Formula, Functional, Remark, Electron barrier [eV], Hole barrier [eV]
R32 Ni3Se2(11-20) on Cmc21 Mg2PN3(100), r2SCAN+rVV10 with HSE06 band edges, this method failed a lab check: a barrier's change between two metals on one substrate, 3.22, 1.92